Calculated properties

r2SCAN predicts that ordered Hf1.5Ti1.5C2 (No. 156) (at a pressure of 8 GPa) has a density of states within about 0.2 eV of the Fermi level of 0.367 states/eV per atom.

r2SCAN predicts that NiAl7 (No. 12) (biaxially strained by -1.5% in the (001) plane) (remark: doubtful: the k-mesh, or the interpolation on it, may be too coarse) has a density of states within about 0.2 eV of the Fermi level of 0.374 states/eV per atom.

PBEsol gives FePtPdNi (No. 47) a density of states within about 0.2 eV of the Fermi level of 0.847 states/eV per atom, a mean Fermi velocity of 3.064 10⁵ m/s, a spin polarisation near the Fermi level of -56.36 % and a largest spin moment on one atom of 3.094 μB.

AM05 predicts that TaMoC2 (No. 123) ([110] axis strained uniaxially by +2%) has a density of states within about 0.2 eV of the Fermi level of 0.450 states/eV per atom, an energy relative to the unstrained cell of 8.849 meV/atom and a uniaxial stress, positive in tension of 13.08 GPa.